DFT results

Formula & Space group & Case & Method & Remark & Result \\
\hline
BaSrBiAt & R3m & Na-on-Sr substitution (Na$_\text{Sr}$), 1 in 7 & HSE06 & - & calculated largest energy gap near the Fermi level 1.042 eV; net spin magnetisation per cell 1 μ_B; largest local magnetic moment (spin contribution) 0.100 μ_B \\
orthorhombic CoSe2 & Pnnm & Ni substituting for Co, 1 in 8 & r²SCAN & - & ΔE$_{sub}$ 0.0 eV \\
Pd-Zn-In compound Pd$_{2}$ZnIn & Fm-3m & (110)-oriented surface, 11.1 Å film & r2SCAN+D3(BJ) & doubtful & electronic density of states near the Fermi level (within about 0.2 eV) 0.388 states/eV per atom \\
barium bismuth oxide (Ba$_{7}$Bi$_{3}$O$_{2}$) & I4/mmm & - & r2SCAN-L & - & electronic density of states near the Fermi level (within about 0.4 eV) 0.495 states/eV per atom \\
Ca-Cu-Ga compound Ca$_{4}$CuGa & I422 & neutral Ga vacancy defect (Vac$_\text{Ga}$), 24-atom cell & HSEsol & - & electronic density of states near the Fermi level (within about 0.4 eV) 0.675 states/eV per atom \\
indium gallium arsenide (In$_{4}$GaAs$_{5}$) & I-4 & - & PBEsol & - & cell volume per atom 27 Å³ per atom \\
Sr-Mg-In compound SrMg$_{2}$In$_{6}$ & Immm & - & MACE-MPA-0 (machine-learned potential) & - & enthalpy of formation -0.1 eV/atom \\
Ga$_{3}$PAs$_{2}$ & Cmc2$_{1}$ & - & optB88-vdW & - & calculated band-gap energy 0.6 eV \\
Y-Ni-In-Sn compound Y$_{4}$Ni$_{2}$InSn$_{4}$ & P-1 & neutral Sn vacancy defect (Vac$_\text{Sn}$) (3-fold site), 33-atom cell & HSE06 & - & electronic density of states near the Fermi level (within about 0.4 eV) 0.349 states/eV per atom \\
Au-In-Bi compound Au$_{3}$In$_{2}$Bi & Cmcm & (010)-oriented surface, 7.7 Å film & PBEsol & - & specific surface energy 0.7 J m⁻² \\
hafnium zirconium sulfide (HfZr$_{7}$S$_{4}$) & P-3m1 & middle pair & r2SCAN-L & doubtful: it includes the strain energy of another functional's geometry & defect–defect interaction energy (negative if attractive) -0.005 eV \\
SrMgS$_{2}$O$_{8}$ & R-3 & - & PBEsol & - & calculated largest energy gap near the Fermi level 6.126 eV; calculated energy gap between occupied and unoccupied states 6.126 eV \\
TiRu3Al2 & - & (010) film, about 13 Å thick ({110} on the underlying cubic axes), with Ga for the outermost Al & LDA & - & electronic density of states near the Fermi level (within about 0.2 eV) 0.794 states/eV per atom \\
W-Rh compound WRh$_{7}$ & Fm-3m & neutral Rh-on-W antisite (Rh$_\text{W}$), 32-atom cell & r²SCAN & - & electronic density of states near the Fermi level (within about 0.4 eV) 1.141 states/eV per atom \\
yttrium silver selenide (Y$_{2}$AgSe) & Cmcm & (001)-oriented surface, 8.3 Å film & LDA & - & work function φ 3.0 eV \\
Ni-Cu compound NiCu$_{4}$ & - & (110) film, about 8 Å thick ({210} on the underlying cubic axes), with Ru for the outermost Cu & vdW-DF-cx & - & electronic density of states near the Fermi level (within about 0.2 eV) 0.824 states/eV per atom; spin polarisation of the electronic states near the Fermi level -49.37 %; largest local magnetic moment (spin contribution) 1.794 μ_B \\
potassium tin bromide (KSnBr$_{3}$) & Cmcm & (100)-oriented surface, 6.4 Å film & HLE16 & - & ionization energy 5.5 eV \\
Cs$_{2}$PuO$_{2}$Cl$_{4}$ & C2/m & N-on-O substitution (N$_\text{O}$), 25% N & HSE06 & - & calculated energy gap between occupied and unoccupied states 2.408 eV; net spin magnetisation per cell 3 μ_B; largest local magnetic moment (spin contribution) 2.258 μ_B \\
stannite Cu2CdSiTe4 & I-42m & Co substituting for Cd, 1 in 4 & r2SCAN+rVV10 & doubtful: it includes the strain energy of another functional's geometry & ΔE$_{sub}$ 1.2 eV \\
CdZn$_{2}$SeTe$_{2}$ & I-4m2 & neutral Zn-on-Cd antisite (Zn$_\text{Cd}$), 30-atom cell, from the pure elements & r²SCAN & - & formation energy -0.1 eV \\
iridium platinum palladium germanide (IrPtPd$_{2}$Ge$_{4}$) & Pm & - & r²SCAN & - & mean bond length at the Ir site for 10-fold coordination 2.705 Å; mean bond length at the Pt site for 10-fold coordination 2.744 Å \\
Sc-Rh-Pd-Ag compound Sc$_{4}$RhPd$_{2}$Ag & R-3m & (10-10)-oriented surface, 5.3 Å film & r2SCAN+D3(BJ) & - & electronic density of states near the Fermi level (within about 0.2 eV) 0.733 states/eV per atom \\
Mg-Sc compound Mg$_{5}$Sc$_{3}$ & I4/mmm & - & MACE-MPA-0 (machine-learned potential) & - & cell volume per atom 23 Å³ per atom \\
iridium bismuth selenide (IrBiSe) & P2$_{1}$3 & (001)-oriented surface, 12.6 Å film & mTASK & - & calculated band-gap energy 0.5 eV \\
Ga & - & (010) film, about 12 Å thick, with Al for the outermost Ga & optPBE-vdW & doubtful & electronic density of states near the Fermi level (within about 0.2 eV) 0.411 states/eV per atom \\
CoSeS & P3m1 & sheet, 1 layer & LDA (VWN) & - & electronic density of states near the Fermi level (within about 0.2 eV) 0.601 states/eV per atom \\
BaAg2Zn2 & I4/mmm & Hg substituting for Zn, 1 in 10 & PBEsol & - & electronic density of states near the Fermi level (within about 0.4 eV) 0.488 states/eV per atom \\
lanthanum bismuth ruthenium oxide (LaBiRu$_{2}$O$_{6}$) & R3 & - & r²SCAN & doubtful: the average over energy may be far from the value at the Fermi level itself, and can even change the other way & electronic density of states near the Fermi level (within about 0.4 eV) 0.737 states/eV per atom \\
Hf-Pd compound HfPd$_{3}$ & Pm-3m & Ti-on-Hf substitution (Ti$_\text{Hf}$), 1 in 8 & r²SCAN & - & a-axis lattice constant 3.971 Å; mean dopant-site bond length (CN = 12) 2.793 Å; change in average atomic volume -0.760 % \\
indium gallium aluminum nitride (In$_{5}$Ga$_{2}$AlN$_{8}$) & P3m1 & Hg-on-In substitution (Hg$_\text{In}$) (site 1 of 5), 1 in 20 & r²SCAN & - & a-axis lattice constant 3.389 Å; lattice parameter c 22.33 Å; mean dopant-site bond length (CN = 4) 2.242 Å; change in average atomic volume 0.166 % \\
Co-Cu compound Co$_{5}$Cu & P-6m2 & (11-20)-oriented surface, 3.7 Å film & HSE06 & - & calculated band-gap energy 0.0 eV \\
Sr-Rh-Ga compound SrRhGa$_{6}$ & P4/mmm & neutral Ga vacancy defect (Vac$_\text{Ga}$) (9-fold site), 32-atom cell & r²SCAN & - & mean outward displacement of first-shell atoms from the defect site -0.050 Å; largest atomic shift in the host crystal 0.240 Å \\